| formula | symmetry | case | theory | remark | strong optical absorption onset E_onset at 10 μm⁻¹ [eV] | optical reflectivity at a wavelength of 589 nm [%] | 589 nm refractive index | extinction coefficient κ (λ = 589 nm) | 193 nm refractive index | extinction coefficient κ (λ = 193 nm) | experimental value |
|---|---|---|---|---|---|---|---|---|---|---|---|
| spinel Ni2GeO4 | - | 7.5 GPa | DD-r2SCANH | - | 4.395 | 11.55 | 2.029 | 0.000 | 2.489 | 0.311 | - |
| B6NP5 | Pmm2 | -3% biaxial strain in the (001) plane | DFT-HSE06 | - | 4.438 | 23.28 | 2.865 | 0.002 | 4.160 | 1.213 | - |
| BaZrO3 | I4/mcm | shear strain of +6.75% between the [100] and [001] directions | DFT-PBEsol | - | 3.961 | 16.20 | 2.347 | 0.000 | 2.205 | 1.492 | - |
| MgGa2GeO6 | R3 | - | r2SCAN0 | - | 6.947 | 7.949 | 1.785 | 0.000 | 2.097 | 0.059 | - |
| TiZr2S5Se | Cm | -0.75% biaxial strain in the (001) plane | r2SCAN+D3(BJ) | - | 1.452 | 40.05 | 3.630 | 1.669 | 1.988 | 1.913 | - |
| Au2SiSe3 | Cmc21 | - | DFT-r2SCAN | - | 2.693 | 25.72 | 3.054 | 0.101 | 1.855 | 1.809 | - |
| tausonite (SrTiO3) | - | shear strain of +4.5% between the [001] and [110] directions | OFR2 | - | 2.728 | 22.19 | 2.781 | 0.008 | 1.839 | 0.739 | unstrained SrTiO3 (cubic perovskite, Pm-3m): refractive index = 2.38 (single crystal, n0) |
| Sb2SeO6 | Ccce | - | HSE12s | - | 3.793 | 18.79 | 2.530 | 0.000 | 2.715 | 1.558 | - |
| Gd2TaNbO8 | P2 | - | DFT-HSE06 | - | 5.928 | 13.64 | 2.171 | 0.000 | 2.969 | 0.626 | - |
| KTlBa2Br6 | R3 | - | DFT-PBEsol | - | 4.307 | 10.18 | 1.937 | 0.000 | 1.660 | 1.314 | - |
| SiSe2 | Ibam | - | rev-vdW-DF2 | doubtful: it relaxed to a cell whose proportions differ from the given one's by over 8% | 2.802 | 23.48 | 2.880 | 0.019 | 1.974 | 2.099 | - |
| Ag2HgPbS2Te2 | Aem2 | in the unit cell of Ag2HgGeS2Te2 | DFT-r2SCAN | - | 0.708 | 28.36 | 2.736 | 1.148 | 1.755 | 1.907 | - |
| Cs2NaSbF6 | Fm-3m | - | DFT-PBEsol | - | 4.318 | 7.604 | 1.762 | 0.000 | 1.781 | 0.002 | - |
| LuSc3O6 | R-3 | - | r2SCAN0 | - | 7.417 | 9.310 | 1.878 | 0.000 | 2.218 | 0.000 | - |
| 4H-SnS2 | P6_3mc | +1% [11-20] uniaxial strain | mTASK | - | 3.956 | 17.97 | 2.472 | 0.000 | 2.673 | 0.882 | unstrained SnS2 (P-3m1): refractive index = 2.85 (in the basal plane) |
| GaAlSTeSe | P1 | (100) plane strained biaxially by -1% | B3PW91 | - | 3.695 | 19.72 | 2.597 | 0.000 | 2.778 | 2.099 | - |